Computed values

[ωB97M-V/C-PCM//B3LYP-D4 with no outer waters] TaO(OH)3(H2O)2 + C6H6O3 = Ta(C6H5O3)(OH)4 + 2 H2O (aqueous), ligand, in any protonation state: maltolate (remark: not checked against measurements, and ωB97M-V/SMD's mean absolute error on binding constants is 9.3 log units): log K value for the reaction at 25 °C = 12.0
[LC-ωPBE-D3(BJ)/SMD//B3LYP-D4 with no outer waters] aqueous ligand substitution [Zr(OH)4(H2O)2] + C3H7NO2 → [Zr(C3H7NO2)(OH)4(H2O)] + H2O, ligand, in any protonation state: β-alaninate (remark: not checked against measurements, and ωB97M-V/SMD's mean absolute error on binding constants is 9.3 log units): log K value for the reaction at 25 °C = 3.3
[r2SCAN-D4/SMD//B3LYP-D4 with no outer waters] aqueous ligand substitution [WO(OH)3(H2O)2] + C2H4O2 → [WO(C2H3O2)(OH)2(H2O)2] + H2O, ligand, in any protonation state: acetate (remark: not checked against measurements, and ωB97M-V/SMD's mean absolute error on binding constants is 9.3 log units): log K value for the reaction at 25 °C = 3.4
[ωB97M-V/SMD//B3LYP-D4 with 12 explicit outer waters plus a DLPNO-CCSD(T) correction found without them] aqueous ligand substitution [NbO(OH)3(H2O)2] + C2H4O2 → [NbO(C2H3O2)(OH)2(H2O)2] + H2O, ligand, in any protonation state: acetate (remark: not checked against measurements, and ωB97M-V/SMD's mean absolute error on binding constants is 2.5 log units): log K value for the reaction at 25 °C = 3.1
[ωB97M-V/SMD//B3LYP-D4 with 12 explicit outer waters plus a DLPNO-CCSD(T) correction found without them] aqueous ligand substitution [NbO(C2H3O2)(OH)2(H2O)2] + C2H4O2 → [NbO(C2H3O2)(C2H4O2)(OH)2(H2O)] + H2O, ligand, in any protonation state: acetate (remark: not checked against measurements, and ωB97M-V/SMD's mean absolute error on binding constants is 2.5 log units): log K value for the reaction at 25 °C = -1.2
[r2SCAN-D4/SMD//B3LYP-D4 with 12 explicit outer waters] WO(OH)3(H2O)2 + C2H5NO2 = WO(C2H4NO2)(OH)2(H2O) + 2 H2O (aqueous), ligand, in any protonation state: glycinate (remark: not checked against measurements, and ωB97M-V/SMD's mean absolute error on binding constants is 2.5 log units): log K value for the reaction at 25 °C = 0.4
[r2SCAN-D4/SMD//B3LYP-D4 with no outer waters] ligand-exchange equilibrium [Hf(OH)2(H2O)6]²⁺ + C10H16N2O8 ⇌ [Hf(C10H14N2O8)(H2O)2]²⁺ + 6 H2O in water, ligand, in any protonation state: ethylenediaminetetraacetate (remark: not checked against measurements, and ωB97M-V/SMD's mean absolute error on binding constants is 9.3 log units): log K value for the reaction at 25 °C = 17.5
[ωB97M-V/SMD//B3LYP-D4 with no outer waters] uptake of one C6H8O7 by [Sb(OH)4]⁻ in water, releasing 2 H2O and forming [Sb(C6H4O7)(H2O)2]⁻, ligand, in any protonation state: citrate (remark: not checked against measurements, and ωB97M-V/SMD's mean absolute error on binding constants is 9.3 log units): log K value for the reaction at 25 °C = 14.7, ΔG°_rxn(25 °C) = -83.8 kJ/mol
[ωB97M-V/C-PCM//B3LYP-D4 with no outer waters] aqueous ligand substitution [CrO2(OH)2] + C3H4O4 → [CrO2(C3H3O4)(OH)] + H2O, ligand, in any protonation state: malonate (remark: not checked against measurements, and ωB97M-V/SMD's mean absolute error on binding constants is 9.3 log units): log K value for the reaction at 25 °C = -5.0
[ωB97M-V/SMD//B3LYP-D4 with no outer waters] [Hf(OH)6]2- + C2H5NO2 = [Hf(C2H3NO2)(OH)4]2- + 2 H2O (aqueous), ligand, in any protonation state: acetohydroxamate (remark: not checked against measurements, and ωB97M-V/SMD's mean absolute error on binding constants is 9.3 log units): log K value for the reaction at 25 °C = 6.6, ΔG°_rxn(25 °C) = -37.4 kJ/mol
[LC-ωPBE-D3(BJ)/SMD//B3LYP-D4 with no outer waters] uptake of one C6H6O2 by [Sb(OH)6]⁻ in water, releasing 2 H2O and forming [Sb(C6H4O2)(OH)4]⁻, ligand, in any protonation state: catecholate (remark: not checked against measurements, and ωB97M-V/SMD's mean absolute error on binding constants is 9.3 log units): log K value for the reaction at 25 °C = 7.3
[ωB97M-V/SMD//B3LYP-D4 with 12 explicit outer waters plus a DLPNO-CCSD(T) correction found without them] uptake of one C2H5NO2 by [As(C2H4NO2)(OH)5]⁻ in water, releasing 2 H2O and forming [AsO(C2H4NO2)2(OH)2]⁻, ligand, in any protonation state: glycinate (remark: not checked against measurements, and ωB97M-V/SMD's mean absolute error on binding constants is 2.5 log units): log K value for the reaction at 25 °C = -3.3